compound	symmetry	case	theory	remark	result
cubic Bi1 Ir1 Se1	P2<sub>1</sub>3	missing Se atom (v<sub>Se</sub>), at the chemical potential limit most favorable to the defect	r2SCAN with HSE06 band edges	further charges may be stable	defect formation energy at the valence band maximum (q = 0) 2.63 eV
cubic Laves phase HfCo<sub>2</sub>(111) surface	-	terminated by 3 Co, with Hf beneath	r2SCAN meta-GGA	-	WF 4.8 eV
hexagonal Mo1 S2 Se2 W1	P-6m2	S-site F (F<sub>S</sub>), at the chemical potential limit most favorable to the defect	r2SCAN+rVV10 with HSE06 band edges	-	formation energy with the Fermi level at midgap 1.89 eV
K3(CO3)F	R-3c	Cl on O's site	r2SCAN with HSE06 band edges	-	(0/1+) charge transition level above the VBM 2.69 eV; (0/1+) charge transition level below the CBM 3.18 eV; (1-/0) charge transition level above the VBM 3.66 eV; (1-/0) charge transition level below the CBM 2.22 eV
rhombohedral Cd1 Mg1 Se2	R3m	Mg-site Li (Li<sub>Mg</sub>), at the chemical potential limit most favorable to the defect	r2SCAN+rVV10 with HSE06 band edges	further charges may be stable	formation energy with the Fermi level at midgap 0.30 eV
orthorhombic Ge7 Sc3(110) surface	Cmmm	Ge-terminated, with Sc, Ge and Ge beneath	r2SCAN meta-GGA	-	WF 4.3 eV
monoclinic Cl1 H2 O2 Tm1(100) surface	P2<sub>1</sub>/m	O-terminated, with H beneath	r2SCAN+rVV10	4f levels left out	calculated forbidden gap width at the crystal surface 5.27 eV
rhombohedral Au1 S2 Y1	R-3m	Y-site Mg (Mg<sub>Y</sub>)	HSE06 hybrid DFT	-	(1-/0) charge transition level above the VBM 0.08 eV; (1-/0) charge transition level below the CBM 2.67 eV
cubic ZnTe (zinc telluride)	F-43m	Te-site Cl complexed with Te-site N (Cl<sub>Te</sub>–N<sub>Te</sub>)	HSE06 hybrid DFT	-	μ<sub>spin</sub>(q = 0) 0 Bohr magnetons
orthorhombic Cu1 Sr2	Pnma	-	r2SCAN+rVV10	-	calculated energy band gap 0.0 eV
beta-vanadium pentoxide	-	O-site C (C<sub>O</sub>), defect on 2e at 0.68, 0.25, 0.0, at the chemical potentials of the phases the host would decompose to	r2SCAN+rVV10 with HSE06 band edges	-	formation energy with the Fermi level at midgap 2.08 eV
sapphire (alumina)	-	O-site C complexed with Al-site Zr (C<sub>O</sub>–Zr<sub>Al</sub>)	r2SCAN meta-GGA	C_O–Zr_Al(+7) has rearranged away from the named sites; C_O–Zr_Al(+7) may not be converged; C_O–Zr_Al(+5) may not be converged; the host may rearrange around C_O–Zr_Al(+5); the host may rearrange around C_O–Zr_Al(+7)	(5+/7+) charge transition level above the VBM -0.56 eV
theta-tantalum nitride	P-6m2	neutral missing N atom (v<sub>N</sub>), nitrogen chemical potential at its upper limit	r2SCAN meta-GGA	-	formation energy 5.3 eV
wurtzite AlN	P63mc	Ga on Al's site next to Y on Al's site	r2SCAN meta-GGA	-	binding energy of the complex for (Ga<sub>Al</sub>-Y<sub>Al</sub>)<sup>1+</sup> formed from Ga<sub>Al</sub><sup>0</sup> + Y<sub>Al</sub><sup>1+</sup> (energy released on pairing) 0.01 eV; binding energy of the complex for (Ga<sub>Al</sub>-Y<sub>Al</sub>)<sup>0</sup> formed from Ga<sub>Al</sub><sup>0</sup> + Y<sub>Al</sub><sup>0</sup> (energy released on pairing) -0.01 eV
rhombohedral Ag1 Ca2 Si1	R3m	-	r2SCAN+rVV10	-	E<sub>exf</sub> 50.1 meV Å⁻²; E<sub>exfoliation</sub> 206 meV/atom; N(E<sub>F</sub>) of the monolayer 0.58 per eV per atom; single-layer work function Φ 2.82 eV; net magnetisation M of the isolated layer 0.45 μB per formula unit
NiPtZn3Sn2	P63/mmc	dilute Se solute	r2SCAN meta-GGA	it replaces Zn; with a chemical potential of -0.17 eV for the replaced atom	E<sub>sol</sub> relative to the pure solute element 0.21 eV
Mg3Sn2O7	Cmc21	(110) surface, ending in O over Sn, O and MgO, from the bulk band edges	HSE06 hybrid DFT	-	valence band maximum below the vacuum level 8.0 eV
C19H13BrO3S	P-1	Br vacancy	r2SCAN+rVV10 with HSE06 band edges	-	unpaired electron count at charge 0 1; unpaired electron count at charge -1 0.00
2H-WS2	P63/mmc	Ni on W's site, in the growth that favours it most	r2SCAN+rVV10 with HSE06 band edges	-	defect formation energy at the valence band maximum (q = +2) 3.49 eV; defect formation energy at the valence band maximum (q = +1) 2.87 eV; defect formation energy at the valence band maximum (q = 0) 2.91 eV; defect formation energy at the valence band maximum (q = -1) 3.60 eV; defect formation energy at the valence band maximum (q = -2) 5.01 eV; defect formation energy at the valence band maximum (q = -3) 6.79 eV
zinc-blende cadmium telluride	F-43m	Te-site As complexed with Te-site Cl (As<sub>Te</sub>–Cl<sub>Te</sub>)	r2SCAN meta-GGA	the host may rearrange around As_Te–Cl_Te(+2)	(0/2+) charge transition level above the VBM -0.24 eV
monoclinic O11 Se2 V2	C2/c	missing O atom (Va<sub>O</sub>), 8f site, fractional coordinates 0.15, 0.12, 0.91	HSE06 hybrid DFT	-	(0/2+) charge transition level above the VBM 1.97 eV; (0/2+) charge transition level below the CBM 1.76 eV
LaTa3O9	Pnma	La vacancy, in the growth that favours it most	r2SCAN with HSE06 band edges	-	formation energy with the Fermi level at midgap 1.98 eV
orthorhombic perovskite praseodymium indate	-	O-site F (F<sub>O</sub>), crystallographic site 4c, frac. coords. [0.45, 0.25, 0.62]	HSE06 hybrid DFT	4f levels left out	(0/1+) charge transition level above the VBM 4.19 eV; (0/1+) charge transition level below the CBM 0.01 eV
Ba4Ga4SnSe12	P-421c	(100) surface, ending in Se over Ga and BaSe	r2SCAN+rVV10	-	surface energy 0.6 J/m^2
orthorhombic MnB<sub>4</sub> (manganese tetraboride)	Immm	(011) slab, B-terminated, with B beneath	r2SCAN meta-GGA	-	WF 5.2 eV
Mg2CdZnS4	I-42m	Cd vacancy	r2SCAN with HSE06 band edges	-	luminescence band width at 300 K for capture of an electron by the defect with charge -1 0.42 eV
monoclinic Ag2 Ba5(001) surface	C2/c	BaAg-terminated, with Ba beneath	r2SCAN meta-GGA	-	out-of-plane displacement of outer silver atoms (positive away from the slab centre) -0.32 angstrom; out-of-plane displacement of outer barium atoms (positive away from the slab centre) -0.09 angstrom
tetragonal Ru1 Zn3(001) surface	I4/mmm	terminated by 2 Zn, with Zn beneath	r2SCAN meta-GGA	-	WF 4.7 eV
orthorhombic YTe<sub>3</sub> (yttrium tritelluride)	Cmcm	Te_Y + Y_Te antisite pair, charge: 0	r2SCAN+rVV10	-	formation energy of a close antisite pair 1.85 eV
orthorhombic As3 Bi1 Ga4(100) surface	Amm2	Ga<sub>2</sub>BiAs-terminated, with Ga<sub>2</sub>As<sub>2</sub> beneath and, on the other side, Ga<sub>2</sub>As<sub>2</sub>-terminated, with Ga<sub>2</sub>BiAs beneath	r2SCAN+rVV10	-	mean E<sub>surf</sub> 0.65 J/m^2; mean direction-averaged surface stress (tensile positive) 0.7 N/m
monoclinic Ga1 Li1 O6 Si2	C2/c	O-site F (F<sub>O</sub>), 8f site, fractional coordinates 0.13, 0.26, 0.67	r2SCAN with HSE06 band edges	The perfect crystal gains by a distortion that a defect or a carrier set off in another calculation, so it is probably unstable at 0 K, and these numbers are for the undistorted form	unpaired electron count at charge +1 0.00; unpaired electron count at charge 0 1; unpaired electron count at charge -1 0.00
Sr2ScNbO6	P21/c	(001) surface, ending in 2 O over ScNb, from the bulk band edges	HSE06 hybrid DFT	-	electron affinity (EA) 2.2 eV